Calculated properties

[r²SCAN+rVV10] Ru(0001) (clean surface), (benzene)(1,3-cyclohexadiene)ruthenium adsorbed on a full inhibitor layer of (dimethylamino)trimethylsilane (bound by SiMe3(NMe2) → SiC5H14N* + ½ H2; 1.9 per nm²), less one molecule per cell,, 1.57 nm² surface unit cell: shortest distance from the molecule's C to the surface's Ru = 2.19 Å, shortest distance from the molecule's Ru to the surface's Ru = 2.40 Å, height of the precursor's Ru above the undisturbed layer's top heavy atom = -2.5 Å, net Bader charge of the adsorbed molecule = -0.51 e